{"formula": "SiH3CH3* → SiH2CH3* + H* on Co-precovered Co/Si-terminated CoSi(100) (20.5 Co/nm²)", "case": "A = 1.17 nm²", "xc": "harmonic transition-state theory on rev-vdW-DF2", "remark": "this method missed its lab check on clean surfaces' barriers; an adsorbed state may be short-lived; only an estimate, as no saddle converged; may be too fast, as any rise to the separated fragments isn't counted", "log10 k_b (s⁻¹ per site, unit coverages) at 300 °C": 7.2}
{"formula": "polar Pca2₁ HfO2 with cation-site fractions of 3.12% Sc and 3.12% V", "case": "stress-free, one Hf30ScVO64 SQS, homogeneous ferroelectric reversal along the tetragonal-mediated path", "xc": "r²SCAN+rVV10", "V‡ per cation site [Å3]": 33.20, "calculated band gap (at the transition state) [eV]": 2.51}
{"formula": "HfO2", "sg": "Pca21", "case": "complex formed by Mg at the Hf position and the H interstitial, charge 0, spin 1/2, about C1 symmetry, nucleus: H with 1 O at 0.98 Å, 1 Mg at 2.16 Å and 1 Hf at 2.52 Å, part of the defect, 2.99 Å from the atom with the most spin", "xc": "DD-PBE0 on HSE06 geometries", "remark": "this charge is never the stable one; the electron may be partly the host's own", "isotropic ¹H HFCC a_iso [MHz]": -0.24, "electron–nuclear dipolar coupling A_dip of ¹H (A∥ = A_iso + 2A_dip) [MHz]": 2.32, "N↑ − N↓ in the atom's Voronoi cell [electrons]": 0.000}
{"formula": "ordered Hf0.5Zr0.5O2", "sg": "Pc", "case": "complex formed by F at the O position and Ta at the Hf position, polar orthorhombic phase, Hf and Zr in alternate (001) planes, charge -1, spin 1/2, on the O site with 2 Hf and 2 Zr at a mean 2.19 Å, about C1 symmetry, nucleus: O with 2 Zr at 2.04 to 2.21 Å and 1 Hf at 2.11 Å, 3.56 Å from the atom with the most spin", "xc": "DD-PBE0 on HSE06 geometries", "remark": "this charge is never the stable one", "¹⁷O isotropic hyperfine coupling constant [MHz]": -9.01, "uniaxial hyperfine constant b of the oxygen-17 nucleus (A∥ = a + 2b) [MHz]": -2.79, "quadrupolar coupling constant χ of oxygen-17 [MHz]": 1.32, "N↑ − N↓ in the atom's Voronoi cell [electrons]": 0.037}
{"formula": "a-La2Si2O7", "case": "one Ar atom, most stable location in one simulation box, center-to-nearest-atom distance in undisturbed glass: 2.51 Å, shortest contact: Ar···O 2.65 Å", "xc": "PBE0-D3(BJ) on r²SCAN+rVV10 geometries", "remark": "not checked against measurements; a learned potential made the glass", "solution energy E_sol (gas-phase reference, negative = bound) [eV]": 0.66}
{"formula": "a-Al3O3N", "case": "reaction Al-O + HCl → Al-Cl + H-O of one molecule with one Al-O bond, one 1.95 Å bond picked for low TS energy and forming Al–O–Al angles of 109° and 138°, with 4 O and 1 N on the attacked Al and 3 Al on the leaving O", "xc": "rev-vdW-DF2 on r²SCAN+rVV10 geometries", "remark": "the same calculation in r2SCAN+rVV10 missed its lab check on reaction energies; a learned potential made the glass; other bonds change too; the search is unsure in glasses with a metal; the molecule falls apart with no barrier", "ΔE_r with respect to the isolated gas molecule and the empty glass host (exothermic if < 0) [eV]": 0.96}
{"formula": "AuAl2", "sg": "Fm-3m", "case": "W at the Au position", "xc": "RPBE on r²SCAN geometries", "remark": "not checked against measurements", "dissolution energy of W with elemental bulk W and Au as reference states [eV]": 3.21}
{"formula": "carbon substituting for silicon with added fluorine close to the interface of SiO2 with the (0001) and (000-1) faces of 4H-SiC", "case": "at a depth of 3.2 Å in 4H-SiC, measured from interface 1 between its Si face (0001) and SiO2", "xc": "HISS", "remark": "one site in one model; a metastable level in HSE06; includes a wider rearrangement of the stack; the same calculation in HSE06 missed its lab check", "ε(+3/+2) − E_VBM, 4H-SiC [eV]": 0.91}
{"formula": "diamond cubic Si", "case": "complex formed by Pt on a lattice site and Sn on a lattice site, charge +1, spin 1/2, about Cs symmetry, nucleus: Si with 3 Si at 2.34 to 2.36 Å and 1 Pt at 2.35 Å, with the most spin", "xc": "DD-PBE0 on HSE06 geometries", "N↑ − N↓ in the atom's Voronoi cell [electrons]": 0.189}
{"formula": "ferroelectric Pca2_1 Hf0.5Zr0.5O2(001) film sandwiched between Ta-terminated TaN(111) electrodes under short-circuit conditions", "case": "8 cation planes across the film, ordered alloy, misfit taken up by straining the rock-salt TaN, abrupt single-domain approximation, P measured from cubic fluorite, 1/2 H inserted per terminal cation at the top interface, downward polarization", "xc": "TASK on r²SCAN+rVV10 geometries", "remark": "the same calculation in HSE06 missed its lab check", "electron barrier Φ_e at the interface with negative bound polarization charge [eV]": 1.13, "electron Schottky barrier height with polarization pointing toward the interface [eV]": 2.18, "hole barrier height for polarization directed away from the interface [eV]": 4.23, "Schottky barrier for holes Φ_Bp (P toward the contact) [eV]": 3.18}
{"formula": "a-In–Ga–Zn–O with cation ratio In:Ga:Zn = 1:4:1", "case": "O atom (bonded to 3 Ga; 2.84 Å from the defect) at an O vacancy holding two H (charge +2; as one H on metal and a hydroxyl; the missing O was bonded to 1 In, 1 Ga and 2 Zn; nearest metals Zn at 1.9 Å, Zn at 2.0 Å, Ga at 2.2 Å, In at 2.4 Å and Ga at 3.5 Å)", "xc": "DFT-r2SCAN", "remark": "not checked against measurements; a learned potential made the glass; the structure isn't a minimum in HSE06; without the cell's charged background, about 0.2 eV higher per unit of positive charge; with the core hole its sign may differ", "initial-state contribution to the O 1s binding energy shift from the average over O atoms in the defect-free film [eV]": 0.18, "initial-state oxygen 1s core-electron binding energy minus that of the same atom without the defect [eV]": 0.01}
{"formula": "amorphous Ga-Zn mixed oxide with a molar Ga-to-Zn ratio of 5:1", "case": "O atom (bonded to 3 Ga; 3.27 Å from the defect) at an O vacancy with one H 2.1 Å away (charge -1; as H on metal; the missing O was bonded to 3 Ga; the metals nearest to the vacant site are Ga at 1.5 Å, Ga at 1.6 Å, Ga at 2.1 Å, Ga at 3.2 Å and Zn at 3.3 Å)", "xc": "HSE06 on r²SCAN geometries", "remark": "such values missed their lab check; a learned potential made the glass; metals trap two of the electrons", "electric quadrupole coupling constant C_Q of the O-17 nucleus [MHz]": 4.78}
{"formula": "CaF2", "sg": "Fm-3m", "case": "He migration by the interstitial mechanism, path: the lowest for long-range travel, charge 0", "xc": "DFT-PBEsol", "remark": "not checked against measurements", "lowest principal value of the elastic dipole difference, saddle point minus orientation-averaged ground state (positive = expansive) [eV]": 2.7, "middle principal value of the elastic dipole difference between the transition state and the orientational average of the ground state, positive for expansion [eV]": 3.0, "largest eigenvalue of ΔP_ij = P_ij(saddle) − ⟨P_ij(ground state)⟩ averaged over orientations (positive for lattice expansion) [eV]": 5.1}
{"formula": "ZnInGaO4", "sg": "R3m", "case": "V on Ga's site, ordered model, charge +2, no free-carrier scattering, 1e20 defects/cm³", "xc": "r²SCAN + T-matrix and Boltzmann transport", "remark": "this method missed its lab check on dopants that give free carriers; the real, disordered material conducts heat much less well", "average defect scattering rate of 1.5 THz phonons from mass contrast alone [ns⁻¹]": 0.039}
{"formula": "pristine W(110)", "case": "band of the symmetric Si-C stretch of CH3 bonded to Si and W (one mode per cell) at the reacting site after the step SiMe3(NMe2) → SiMe3* + NMe2*, simulation cell of 1.1 nm²", "xc": "DFT-PBEsol", "remark": "not checked against measurements; the product may have lower forms", "infrared band strength per cell for out-of-plane polarisation [km/mol]": 2.6}
{"formula": "a-In–Ga–Zn–O with cation ratio In:Ga:Zn = 1:1:4", "case": "O atom (neighbours Zn at 1.99 Å (which has 4 O), Zn at 2.07 Å (3 O), In at 2.11 Å (5 O), In at 2.22 Å (6 O); 3.22 Å from the defect) at an O vacancy (charge 0; the missing O was bonded to 4 Zn; nearest metals Zn at 1.6 Å, Zn at 1.7 Å, Zn at 1.8 Å, Zn at 1.8 Å and Ga at 3.5 Å)", "xc": "LAK with a full core hole on r²SCAN geometries", "remark": "such values missed their lab check; a learned potential made the glass", "change in oxygen K-edge X-ray absorption onset energy from that of the same atom without the defect [eV]": -0.12, "ΔE_centroid (O K-edge XAS, relative to the same atom without the defect) [eV]": 0.15}